r²SCAN predicts that CoNiB2 [C2/m, monoclinic] has a bulk modulus of 298 GPa.
GGA-PBEsol gives the (11-20) surface of IrRh2CoAl4 [R-3m, rhombohedral] (film 6.2 angstroms in thickness) a largest spin moment on one atom of 0.494 μB.
DD-PBE0 gives 15R-SiC [R3m] a calculated widest gap near the Fermi level of 2.930 eV and a calculated gap between filled and empty levels of 2.930 eV. In experiments on it, the band gap is 3.02 eV (15R).
MGGAC predicts that the (100) surface of SrNi2Sb2 [P4/nmm, tetragonal] (film 8.9 angstroms in thickness) has a density of states within about 0.2 eV of the Fermi level of 0.589 states/eV per atom.
HSE gives a neutral Te-on-Cd antisite (Te_Cd) in CdZn3S2Te2 [Pm, monoclinic] (32-site supercell) a calculated widest gap near the Fermi level of 1.697 eV and a calculated gap between filled and empty levels of 1.697 eV.
HISS predicts that a (010)-oriented film of YPt2In (film thickness ~9 Å, plane indexed on the ordered lattice) has a work function of 4.19 eV.
r2SCAN+rVV10 gives Hf2S3Te [Pm, monoclinic] (remark: doubtful: it includes the strain energy of another functional's geometry) a formation energy of -1.64 eV per atom.
DSH predicts that a neutral Ni interstitial in LaNiBi [F-43m] (24-atom cell) (remark: doubtful) has a calculated gap between filled and empty levels of 0.092 eV.
r²SCAN predicts that a neutral H interstitial in K3NiO2 [P41212] (24-atom cell) has a largest shift of a host atom of 0.232 Å.
HSE gives the (100) surface of Ag2Al2SSe3 [C2] (5.4 Å film) a calculated smallest direct gap of 2.571 eV.
SOGGA predicts that Mo2Ir3Co3 [Amm2, orthorhombic] has a net magnetic moment of 0.25 μB per atom.
HSE gives the (311) surface of L1₂-ordered Pt3Ag (film 5.9 angstroms in thickness) a work function of 5.04 eV.
r²SCAN predicts that Y7Pd2S2 [Imm2] has a formation energy of -1.13 eV per atom.
WC predicts that the (10-10) surface of YNiIn [P-62m, hexagonal] (film 19.1 angstroms in thickness) (remark: doubtful: it includes the strain energy of another functional's geometry) has a surface energy of 1.67 J/m².
optB88-vdW predicts that the (110) surface of V3Rh2Pt [P4/mmm] (3.8 Å film) has a work function of 4.73 eV.
GGA-PBEsol gives CuAl2-type CuIn2 a volume of 19.1 Å³ per atom.
r²SCAN predicts that Ca3ZrPd4 [P4/mmm, tetragonal] has a density of states within about 0.4 eV of the Fermi level of 0.465 states/eV per atom.
HSEsol predicts that a sheet of In2S3 [Cmc21] (1 layer) has an electron affinity of 4.65 eV.
HSE gives the (10-11) surface of PdPt2Sb2 [R-3m, rhombohedral] (film 10.3 angstroms in thickness) (remark: doubtful: it includes the strain energy of another functional's geometry) a surface energy of 1.02 J/m².
r²SCAN gives the (010) surface of La3Rh4Ga2 [C2/m, monoclinic] (film 8.4 angstroms in thickness) a work function of 3.18 eV.
GGA-PBEsol predicts that the (110) surface of MgCu5 [C2/m, monoclinic] (film 10.0 angstroms in thickness) has a density of states within about 0.2 eV of the Fermi level of 0.348 states/eV per atom.
HSE gives Ag replacing Cu (Ag_Cu) in LaCu2Al3 [P6/mmm, hexagonal] (substituted fraction x = 1/18) (remark: doubtful: it includes the strain energy of another functional's geometry) a substitution energy of 0.30 eV.
r²SCAN predicts that Ru3RhPt2 [P3m1] has a density of states within about 0.2 eV of the Fermi level of 1.037 states/eV per atom.
HSE gives the (110) surface of Hf4FeGa [P4/mcc] (9.0 Å film) a calculated band gap of 0.00 eV.